Compound	System	Theory	Remark	Result
gas-phase reaction SbH2(SMe) → SbH2 + SMe	-	PBE0-D3(BJ)	not checked against measurements	BDE_298 231.9 kJ/mol; entropy change of the reaction at 298 K and 1 bar 154 J/(mol K)
gas-phase reaction Mo(CO)5(CNMe) → Mo(CO)5 + CNMe	CNMe: methyl isocyanide	r2SCAN-D4//PBE0-D3(BJ)	this method missed its lab check	BDE_298 184.3 kJ/mol
gas-phase reaction Zr(NMe2)4(CO) → Zr(NMe2)4 + CO	-	ωB97M-V//PBE0-D3(BJ)	not checked against measurements	BDE_298 10.9 kJ/mol; ΔG_r at 298 K and 1 bar -33 kJ/mol; ΔG_r at 500 K and 1 bar -63 kJ/mol; ΔG_r at 700 K and 1 bar -92 kJ/mol
the gas-phase reaction NbO(NEt2)3 → NbO(NEt2)2 + NEt2	-	r2SCAN-D4//PBE0-D3(BJ)	not checked against measurements	BDE_298 326.4 kJ/mol
the gas-phase reaction SeH(SMe) → SeH + SMe	-	PBE0-D3(BJ)	not checked against measurements	BDE_298 233.0 kJ/mol; entropy change of the reaction at 298 K and 1 bar 135 J/(mol K)
the gas-phase reaction Ir(iPr-amd)(chd) → Ir(iPr-amd) + chd	chd: 1,3-cyclohexadiene, iPr-amd: N,N'-diisopropylacetamidinato	ωB97M(2)//PBE0-D3(BJ)	not checked against measurements	BDE_298 441.2 kJ/mol
the gas-phase reaction W(PF3)4 → W(PF3)3 + PF3	-	PBE0-D3(BJ)	this method missed its lab check	BDE_298 182.3 kJ/mol; entropy change of the reaction at 298 K and 1 bar 170 J/(mol K)
the gas-phase reaction TiF4 → TiF3 + F	-	r2SCAN-D4//PBE0-D3(BJ)	-	BDE_298 584.0 kJ/mol